Calculated properties

Q: What does RPBE ΔSCF on r2SCAN+rVV10 geometries give for a P atom (bonded to 3 Cl, and to 2 Si of the surface) of intact adsorbed PCl3 on clean NiSi(010) (Pnma setting, b the shortest axis) (adsorption density 0.89 nm⁻²) (remark: not checked against measurements; the thin slab distorts; the surface is metastable, as it has a lower form; at best metastable, as a reacted form is lower)?
A: The work-function-corrected P 2p3/2 binding energy shift vs. P with 3 bonded Cl neighbours in PCl₃ vapour (Φ of the adsorbate-free surface added) is -4.20 eV.

Q: What does HSE06 ΔSCF on r2SCAN+rVV10 geometries give for a P atom (bonded to 3 O and C) of intact adsorbed BuPO3H2 on OH-terminated anatase TiO₂(001) (4.7 terminal OH nm⁻²) (adsorption density 0.78 nm⁻²) (remark: not checked against measurements; the real surface's full reconstruction is left out)?
A: The core-level P 2p3/2 binding-energy shift (relative to P bonded to 3 O and C in gaseous BuPO3H2) is -0.04 eV.

Q: What does r2SCAN ΔSCF on r2SCAN+rVV10 geometries give for a P atom (in Cl2P; bonded to 2 Cl, and to O of the surface) of reacted PCl3 (split into Cl2P (on Hf and O) and Cl (on Hf)) on bare monoclinic-phase HfO₂ (-111) substrate (adsorption density 0.76 nm⁻²) (remark: not checked against measurements; other products may be lower)?
A: The EB(P 2p3/2) − EB(P 2p3/2 of P bonded to 3 Cl in gas-phase PCl₃) is -1.28 eV, the initial-state component of the P 2p3/2 binding energy shift with respect to P coordinated by 3 Cl atoms in gaseous PCl₃ is 0.11 eV and the final-state term of ΔBE(P 2p3/2) vs. gas-phase PCl₃ (reference P bonded to 3 Cl) is -1.39 eV.

Task: estimate the r2SCAN ΔSCF on r2SCAN+rVV10 geometries result for a P atom (bonded to 4 W of the surface) of reacted PCl3 (split into P (on W) and 3 × Cl (on W)) on bare W(110) surface (adsorption density 0.88 nm⁻²) (remark: not checked against measurements; other products may be lower).
Answer: work-function-corrected P 2p3/2 binding energy shift vs. P with 3 bonded Cl neighbours in PCl₃ vapour (Φ of the adsorbate-free surface added) -6.81 eV, P 2p3/2 binding-energy shift excluding final-state relaxation, with the pre-adsorption surface work function added (reference: P bonded to 3 Cl in gas-phase PCl₃) -3.12 eV and final-state (FS) term of the P 2p3/2 CLS (ref. P bound to 3 Cl in PCl₃ gas, adsorbate-free surface WF added) -3.69 eV